Computed values

r2SCAN with HSE06 band edges run on o-HfO2 (Pca21), interstitial molybdenum atom (Mo_i) (remark: a lower state may be missing; such peaks were too low in GaN) finished: PL peak position for radiative hole capture by the +1 charge state = 2.42 eV
r2SCAN with HSE06 band edges run on zircon-type HfSiO4, interstitial phosphorus atom (P_i) (remark: a lower state may be missing; such peaks were too low in GaN) finished: emission maximum assuming radiative electron capture by a center of charge +2 = 2.52 eV
r2SCAN with HSE06 band edges run on α-AlF3 (R-3c), Sn on Al's site (remark: such peaks were too low in GaN; this method missed its lab check on levels) finished: PL peak position for radiative hole capture by the 0 charge state = 4.28 eV
r2SCAN with HSE06 band edges run on YAl3N4 (Cm), substitutional nickel on the yttrium site (Ni_Y), atomically ordered alloy (remark: such peaks were too low in GaN; this method missed its lab check on levels) finished: PL peak position for radiative hole capture by the -1 charge state = 1.74 eV
r2SCAN+rVV10 with HSE06 band edges run on wurtzite CdSe, interstitial tungsten atom (W_i) (remark: a lower state may be missing; an unsure finite-size correction; such peaks were too low in GaN) finished: PL peak position for radiative hole capture by the +2 charge state = 0.64 eV
r2SCAN with HSE06 band edges run on ZnO, substitutional antimony on the zinc site (Sb_Zn) (remark: such peaks were too low in GaN) finished: PL peak position for radiative hole capture by the +1 charge state = 0.68 eV
r2SCAN+rVV10 with HSE06 band edges + a polaron self-interaction correction run on cristobalite-like GeSe2 (I-42d), substitutional magnesium on the germanium site (Mg_Ge) (remark: a charge may not be stable; such peaks were too low in GaN) finished: emission maximum assuming radiative electron capture by a center of charge -1 = 1.11 eV
r2SCAN with HSE06 band edges run on ZnInGaO4 (R3m), substitutional silver on the zinc site (Ag_Zn) (remark: such peaks were too low in GaN; this method missed its lab check on levels) finished: emission maximum assuming radiative electron capture by a center of charge +1 = 0.93 eV
r2SCAN with HSE06 band edges + a polaron self-interaction correction run on cubic CdS (F-43m), substitutional zirconium on the cadmium site (Zr_Cd) (remark: such peaks were too low in GaN) finished: PL peak position for radiative hole capture by the +1 charge state = 1.42 eV
r2SCAN with HSE06 band edges run on ceria (CeO2), substitutional zinc on the cerium site (Zn_Ce) (remark: such peaks were too low in GaN) finished: emission maximum assuming radiative electron capture by a center of charge +1 = 1.58 eV
r2SCAN with HSE06 band edges run on alpha-TeO2 (P41212), substitutional tungsten on the tellurium site (W_Te) (remark: such peaks were too low in GaN) finished: PL peak position for radiative hole capture by the +1 charge state = 0.74 eV
r2SCAN with HSE06 band edges run on 4H-SiC (P63mc), substitutional erbium on the silicon site (Er_Si), Wyckoff 2a site, 4-fold coordinated by C, mean neighbour distance 1.88 Å (remark: such peaks were too low in GaN; this method missed its lab check on levels) finished: emission maximum assuming radiative electron capture by a center of charge 0 = 1.86 eV
r2SCAN with HSE06 band edges run on rhombohedral BaTiO3 (R3m), interstitial chromium atom (Cr_i) (remark: a lower state may be missing; such peaks were too low in GaN) finished: emission maximum assuming radiative electron capture by a center of charge +3 = 1.50 eV
r2SCAN+rVV10 with HSE06 band edges run on zinc-blende InP (F-43m), interstitial Mo (remark: a lower state may be missing; such peaks were too low in GaN) finished: emission maximum assuming radiative electron capture by a center of charge +2 = 0.64 eV
r2SCAN with HSE06 band edges run on ZnSe, interstitial aluminum atom (Al_i) (remark: a lower state may be missing; the guest may have taken a host atom's site; such peaks were too low in GaN) finished: PL peak position for radiative hole capture by the +1 charge state = 0.77 eV
r2SCAN+rVV10 with HSE06 band edges run on 3R-MoS2 (R3m), substitutional boron on the molybdenum site (B_Mo) (remark: such peaks were too low in GaN; this method missed its lab check on levels) finished: emission maximum assuming radiative electron capture by a center of charge 0 = 0.99 eV
r2SCAN with HSE06 band edges run on beta-Si3N4 (P63/m), substitutional phosphorus on the silicon site (P_Si) (remark: an unsure finite-size correction; such peaks were too low in GaN; this method missed its lab check on levels) finished: PL peak position for radiative hole capture by the -3 charge state = 3.56 eV
r2SCAN with HSE06 band edges + a polaron self-interaction correction run on alpha-CaF2, substitutional sodium on the calcium site (Na_Ca) (remark: such peaks were too low in GaN; this method missed its lab check on levels) finished: emission maximum assuming radiative electron capture by a center of charge 0 = 3.86 eV
r2SCAN with HSE06 band edges run on ferroelectric LiNbO3 (R3c), interstitial copper atom (Cu_i) (remark: a lower state may be missing; the guest may have taken a host atom's site; such peaks were too low in GaN) finished: PL peak position for radiative hole capture by the +1 charge state = 1.85 eV
r2SCAN with HSE06 band edges run on ZrO2 (Pca21), vanadium (V, which isn't a vacancy) on Zr's site (remark: such peaks were too low in GaN; this method missed its lab check on levels) finished: PL peak position for radiative hole capture by the -1 charge state = 1.79 eV
r2SCAN with HSE06 band edges run on GaAl7N8 (Cm), interstitial B, an ordered alloy (remark: a lower state may be missing; an unsure finite-size correction; such peaks were too low in GaN) finished: emission maximum assuming radiative electron capture by a center of charge +3 = 1.84 eV
r2SCAN with HSE06 band edges run on Y3Al5O12 garnet, substitutional carbon on the yttrium site (C_Y) (remark: such peaks were too low in GaN; this method missed its lab check on levels) finished: PL peak position for radiative hole capture by the 0 charge state = 1.22 eV
r2SCAN with HSE06 band edges run on tetragonal PbTiO3 (P4mm), substitutional tantalum on the titanium site (Ta_Ti) (remark: such peaks were too low in GaN; this method missed its lab check on levels) finished: PL peak position for radiative hole capture by the 0 charge state = 2.33 eV
r2SCAN+rVV10 with HSE06 band edges run on 2H-MoSe2 (P63/mmc), Zr on Mo's site (remark: such peaks were too low in GaN) finished: PL peak position for radiative hole capture by the -2 charge state = 0.70 eV
r2SCAN+rVV10 with HSE06 band edges run on As2Se3 (C2/m), substitutional germanium on the arsenic site (Ge_As), 4i site, CN = 6 (Se), mean d = 2.68 Å (remark: a charge may not be stable; such peaks were too low in GaN; this method missed its lab check on levels) finished: emission maximum assuming radiative electron capture by a center of charge 0 = 0.36 eV
r2SCAN with HSE06 band edges run on WO3 (P21/c), Ru on W's site (remark: such peaks were too low in GaN) finished: PL peak position for radiative hole capture by the -1 charge state = 0.84 eV
r2SCAN with HSE06 band edges run on C (Fd-3m), Rh on C's site (remark: such peaks were too low in GaN) finished: PL peak position for radiative hole capture by the 0 charge state = 2.75 eV
r2SCAN+rVV10 with HSE06 band edges run on In3AlAs4 (P-43m), interstitial Ti, an ordered alloy (remark: a lower state may be missing; a charge may not be stable; such peaks were too low in GaN) finished: emission maximum assuming radiative electron capture by a center of charge +3 = 0.42 eV
r2SCAN with HSE06 band edges run on GaAs, substitutional fluorine on the arsenic site (F_As) (remark: such peaks were too low in GaN) finished: emission maximum assuming radiative electron capture by a center of charge +2 = 0.39 eV
r2SCAN with HSE06 band edges run on GeSi3 (P-4m2), substitutional tantalum on the germanium site (Ta_Ge), atomically ordered alloy (remark: such peaks were too low in GaN; this method missed its lab check on levels) finished: PL peak position for radiative hole capture by the -1 charge state = 0.61 eV
r2SCAN with HSE06 band edges run on Cu2O (Pn-3m), Cr on Cu's site (remark: such peaks were too low in GaN; this method missed its lab check on levels) finished: emission maximum assuming radiative electron capture by a center of charge +1 = 0.95 eV
r2SCAN with HSE06 band edges run on MgO, substitutional rhenium on the magnesium site (Re_Mg) (remark: such peaks were too low in GaN) finished: PL peak position for radiative hole capture by the +1 charge state = 2.40 eV